Computed values

1. WC-type TaC: DFT-LDA (remark: doubtful: it includes the strain energy of another functional's geometry) formation enthalpy -0.24 eV atom⁻¹; vs measured: TaC (Fm-3m): formation enthalpy = -146.4 kJ/mol (single crystal, 298 K)
2. PbSbAsO6 (P312, #149): DFT-LDA (remark: doubtful: it includes the strain energy of another functional's geometry) formation enthalpy -1.42 eV atom⁻¹
3. LaY3Al4O12 (Im-3m, #229): r2SCAN+D3(BJ)-ATM formation enthalpy -3.59 eV atom⁻¹
4. Ti2Cu12AlNi (Fmm2, #42): r2SCAN meta-GGA formation enthalpy -0.05 eV atom⁻¹
5. ordered Zr0.5Ti0.5Te2, 2D form: SevenNet-0 (machine-learned potential) formation enthalpy -0.82 eV atom⁻¹
6. TiPdSi2 (P2_1/m, #11): DFT-LDA (remark: doubtful: it includes the strain energy of another functional's geometry) formation enthalpy -0.54 eV atom⁻¹
7. ordered Sr0.5Ca0.5Te (P4/mmm, #123): MACE-MPA-0 (machine-learned potential) formation enthalpy -1.71 eV atom⁻¹
8. HfGeO4 (Pmn2_1, #31): DFT (PBE) (remark: doubtful: it includes the strain energy of another functional's geometry) formation enthalpy -2.39 eV atom⁻¹
9. antifluorite Li2Te (Fm-3m): DFT (PBEsol) formation enthalpy -1.03 eV atom⁻¹; vs measured: formation enthalpy = -85 kcal/mol (298 K)
10. β-Zn2V2O7 (C2/m): r2SCAN meta-GGA (remark: doubtful: it includes the strain energy of another functional's geometry) formation enthalpy -2.19 eV atom⁻¹
11. ferroelectric orthorhombic HfO2: DFT (PBE) (remark: doubtful: it includes the strain energy of another functional's geometry) formation enthalpy -3.54 eV atom⁻¹; vs measured: HfO2 (phase not stated): formation enthalpy = -1110 kJ/mol, or -3.85 eV/atom
12. HfWCN (P31m, #157): DFT-LDA formation enthalpy -0.81 eV atom⁻¹
13. HfTiZrNbO8 (P2, #3): DFT (PBE) formation enthalpy -3.13 eV atom⁻¹
14. ordered Sc0.5In0.5N (C2/m, #12): MACE-MPA-0 (machine-learned potential) formation enthalpy -0.83 eV atom⁻¹
15. 1T-NiTe2 (P-3m1, #164): SevenNet-l3i5 (machine-learned potential) formation enthalpy -0.24 eV atom⁻¹; vs measured: formation enthalpy = -21 kcal/mol (298 K)
16. GaAl2PAs2 (Cm, #8): PET-OMAD-S (machine-learned potential) formation enthalpy -0.43 eV atom⁻¹